Simulation summary

1. bixbyite In2O3, lead atom occupying an indium lattice site, C2 site of the In sublattice, net charge +1: PBEsol lead–oxygen distance for the 2 closest oxygen neighbors 2.15 Å, force constant k of the Pb–O stretch (2 nearest O atoms) 7.5 eV/Å², Pb–O distance (3rd to 4th nearest O atoms) 2.21 Å, Pb–O bond-stretching force constant k (3rd–4th closest O atoms) 5.1 eV/Å², d(Pb–O) for the 5th–6th nearest O atoms 2.23 Å, Pb–O stretching force constant for the 5th to 6th nearest O atoms 4.7 eV/Å²